First-principles data

pristine (010) surface of β-Ga2O3, ordered monolayer of the thiol C6H6S (R-SH → RS* + H*, R = phenyl, H* on a surface anion), grafting density 2.91 molecules/nm², 2 per simulation cell by optB88-vdW on rev-vdW-DF2 geometries (remark: this kind of calculation missed its lab check; such changes were mostly too negative) => change in work function on coating (the step in the vacuum level, with no band bending) -1.08 eV
Mo [Im-3m], randomly placed I atoms on Mo sites, 6.0 per 100 lattice sites by GGA-PBEsol => shortest distance from I to the nearest I 3.05 Å, shortest distance from I to the nearest Mo 2.58 Å, shortest distance from Mo to the nearest Mo 2.57 Å
clean Al(111) surface, band of the Al-Si stretch of Si bonded to Al and three C (mixed with the motion of the slab's own bonds; one mode per cell) at the reacting site after the step SiMe3(NMe2) → SiMe3* + NMe2*, 1.1 nm² per periodic cell by rev-vdW-DF2 (remark: such values missed their lab check in r2SCAN+rVV10; the product may have lower forms) => harmonic wavenumber 319 cm-1
reaction Ni(iPr-dad)* → Ni* + iPr-dad* on Ni/Si-terminated NiSi(111), iPr-dad: 1,4-diisopropyl-1,4-diazabutadiene by harmonic transition-state theory on r²SCAN+rVV10//rev-vdW-DF2 (remark: the same calculation in rev-vdW-DF2 missed its lab check on barriers; the saddle has no imaginary mode on a rigid slab) => log10 of the forward rate constant in s⁻¹ (200 °C) 1.6
amorphous InGaZnO4 of low density (5.53 g/cm³), O atom (bonded to 1 In and 3 Zn; 3.12 Å from the defect) at interstitial H (charge +1; as a hydroxyl; nearest metals Zn at 2.4 Å, Ga at 2.7 Å, Zn at 2.8 Å, Ga at 2.8 Å and Zn at 2.9 Å) by r²SCAN (remark: such values missed their lab check; a learned potential made the glass) => quadrupole coupling C_Q of ¹⁷O 2.99 MHz, field-gradient asymmetry η 0.43
monoclinic HfO2, Nb–Lu defect pair (NbHf–LuHf), most favourable atomic arrangement for each defect charge by HSE06 (remark: the supercell may bias an open shell's anisotropy; not checked against measurements) => change in formation energy at a hydrostatic volume change of -1.5% (charge +1, Fermi level at the valence band top) 18 meV, change in formation energy at a hydrostatic volume change of +1.5% (charge +1, Fermi level at the valence band top) -44 meV, change in formation energy at -2% biaxial strain in the (001) plane (charge +1, Fermi level at the valence band top) -7 meV, change in formation energy at +2% biaxial strain in the (001) plane (charge +1, Fermi level at the valence band top) -84 meV, change in formation energy at -1% strain under uniaxial stress along [100] (charge +1, Fermi level at the valence band top) -5 meV, change in formation energy at +1% strain under uniaxial stress along [100] (charge +1, Fermi level at the valence band top) -4 meV
alpha-quartz SiO2, H–Mg defect pair (H_i–Mg_Si), most favourable atomic arrangement for each defect charge by HSE06 (remark: not checked against measurements) => relaxation volume (charge -1, Fermi level at the valence band top) 19.5 Å³, relaxation volume (charge -1, Fermi level at the conduction band bottom) 2.6 Å³, slope of the formation energy with tensile biaxial strain in the (001) plane (charge -1, Fermi level at the valence band top) -104 meV/%, slope of the formation energy with tensile strain under uniaxial stress along [100] (charge -1, Fermi level at the valence band top, minimum over orientations) -75 meV/%, slope of the formation energy with tensile strain under uniaxial stress along [100] (charge -1, Fermi level at the valence band top, maximum over orientations) -8 meV/%
CH3CHO/Pt(111) adsorption system by r²SCAN+rVV10//rev-vdW-DF2 (remark: the same calculation in rev-vdW-DF2 missed its lab check on binding energies) => harmonic free energy of adsorption at 10 Pa (200 °C) 0.45 eV, harmonic free energy of adsorption at 10 Pa (300 °C) 0.72 eV, harmonic free energy of adsorption at 10 Pa (400 °C) 1.00 eV
wurtzite ZnO with La on 12.5% of the cation sites and compensating vacancies on 6.25% of the cation sites, stress-free, one quasi-random Zn39La6O48 cell, lowest unconstrained path found for polarization reversal in 48 formula units by HSE06 on r²SCAN+rVV10 geometries (remark: not checked against measurements) => switching barrier 50.9 meV per formula unit
intermediate formed when WO2Cl2 undergoes gas-phase ligand exchange with BBr3 to yield WO2BrCl and BBr2Cl, singlet, whose only reacting bonds are the old W-Cl and the new W-Br, off the path by r²SCAN-D4//ωB97X-D3(BJ) (remark: not checked against measurements) => enthalpy at 298 K relative to the separated reactants -101.4 kJ/mol
H/Si(001)-(2×1) (fully covered apart from the reacting sites), band of the antisymmetric deformation of SiH3 bonded to Ge (2 modes per cell) at the reacting site after the step SiH4(g) → SiH3* + H* (at the two atoms of one dimer (bare Ge and bare Ge)), 2.4 nm² per periodic cell by r²SCAN+rVV10 (remark: not checked against measurements; the product may have lower forms) => infrared intensity (per cell, field normal to the surface) 2.0 km/mol
equilibrium [WO3(H3SiO4)]⁻ + H4SiO4 ⇌ [WO2(H3SiO4)2(OH)]⁻ in aqueous solution, ligand, in any protonation state: silicate by LC-ωPBE-D3(BJ)/SMD//B3LYP-D4 with no outer waters (remark: not checked against measurements, and ωB97M-V/SMD's mean absolute error on binding constants is 9.3 log units) => log10 of the equilibrium constant at 25 °C 0.0
Ru(chd)(CO)3 adsorbed on Ru/Si-terminated CsCl-type RuSi(110), chd: 1,3-cyclohexadiene by detailed balance with unit sticking on rev-vdW-DF2 (remark: this method missed its lab check on binding energies) => log10 of the desorption rate constant in s⁻¹ (200 °C) 0.2, log10 of the desorption rate constant in s⁻¹ (300 °C) 3.4, log10 of the desorption rate constant in s⁻¹ (400 °C) 5.7
O2 adsorbed on GaAs(100)-(2×2), ending in As-S pairs, coverage 0.78 per nm², intact by r²SCAN+rVV10 (remark: at best metastable, as a reacted form is lower in r2SCAN+rVV10; a bond of the surface opens) => deformation energy of the surface 1.73 eV, deformation energy of the adsorbate 1.59 eV, interaction energy of the deformed adsorbate and surface -4.45 eV, nonlocal dispersion term of the adsorption energy -0.13 eV, zero-point energy change on adsorption 0.05 eV, highest harmonic wavenumber of the adsorbate 799 cm-1
CH3O on Ru(10-15) precovered with 1.8 ethylbenzene molecules per nm², 1.69 nm² cell, PhEt: ethylbenzene by rev-vdW-DF2 => shortest bond from adsorbate O to surface Ru 2.09 Å, C-H bond length within the adsorbate 1.10 Å, C-O bond length within the adsorbate 1.43 Å
nitrogen on the oxygen site near the interface of a-Al2O3 on a-InGa3Zn2O8, 0.7 Å into the amorphous Al2O3 from interface 1, at a site bonded to 3 Al, Fermi level at the VBM of amorphous InGa3Zn2O8, against N2 molecules and O2 molecules by r²SCAN (remark: one site in one model; not checked against measurements) => formation energy (charge 0) 5.19 eV, formation energy (charge -1) 6.50 eV